Computed values

At the r2SCAN level, BaCuSi2P3 (P21/m) shows a unit-cell parameter a of 4.556 Å, a b of 10.20 Å and a unit-cell parameter c of 6.965 Å. At the r2SCAN level, tetragonal Ag3Ti2 (I4/mmm) shows a unit-cell parameter a of 3.402 Å, a unit-cell parameter c of 14.86 Å, a mass density of 8.097 g/cm3, a ⟨d_NN⟩ of 2.827 Å and an average nearest-neighbor distance around Ag (CN = 10) of 2.857 Å. According to r2SCAN, Nb3V2C2N3 (P3m1) has a unit-cell parameter a of 2.917 Å and a unit-cell parameter c of 13.87 Å. At the r2SCAN level, a Cr(Pb) center in scrutinyite (plumbic oxide) (1 out of 8) shows a unit-cell parameter a of 5.041 Å, a b of 5.954 Å, a unit-cell parameter c of 5.410 Å and a doped-site bond distance d_avg, averaged over the 6 nearest neighbours of 1.878 Å. At the HSE06 level, a S(N) center (site 3 of 3) in α-phosphorus(V) nitride (C2/c) (1 out of 30) shows a unit-cell parameter a of 8.188 Å, a b of 5.859 Å, a unit-cell parameter c of 9.202 Å, a doped-site bond distance d_avg, averaged over the 3 nearest neighbours of 2.179 Å and a volume change per atom of 1.035 %. At the r2SCAN level, Sc2Ti2Sn2O (I4/mmm) shows a unit-cell parameter a of 4.152 Å and a unit-cell parameter c of 14.92 Å. At the HSE06 level, trigonal BiCl6CoTl (P312) shows a unit-cell parameter a of 6.785 Å, a unit-cell parameter c of 7.132 Å, a mass density of 4.000 g/cm3, a ⟨d_NN⟩ of 2.593 Å and a shortest interatomic contact of 2.477 Å. At the r2SCAN level, rhombohedral GaPtSc4Zn2 (R-3m) shows a unit-cell parameter a of 4.689 Å and a unit-cell parameter c of 22.93 Å. At the PBEsol level, Y2Cr3Al (R-3m) shows a unit-cell parameter a of 5.066 Å, a unit-cell parameter c of 13.62 Å, a mass density of 5.939 g/cm3, a ⟨d_NN⟩ of 2.713 Å and an average nearest-neighbor distance around Cr (CN = 12) of 2.842 Å. According to r2SCAN, a Ni(Cu) center in infinite-layer CaCuO2 (1 out of 8) has a unit-cell parameter a of 3.824 Å, a unit-cell parameter c of 3.169 Å, a doped-site bond distance d_avg, averaged over the 4 nearest neighbours of 1.885 Å and a volume change per atom of -0.302 %. At the r2SCAN level, a Hf(Ca) center in scheelite calcium wolframate (doped with 25% hafnium) shows a unit-cell parameter a of 5.131 Å and a doped-site bond distance d_avg, averaged over the 8 nearest neighbours of 2.210 Å. At the r2SCAN level, Al substituting for In (site 1 of 2) in Cu2HgIn2S5 (P1) (1 in 8) shows a unit-cell parameter a of 3.943 Å, a b of 5.564 Å, a unit-cell parameter c of 10.49 Å, a doped-site bond distance d_avg, averaged over the 4 nearest neighbours of 2.292 Å and a volume change per atom of -1.549 %.